Computed values

At the DFT (r2SCAN) level, BaSr3Ga4In4 (Pm) shows a mean distance from the Ga site to its first shell of neighbours of 2.838 Å.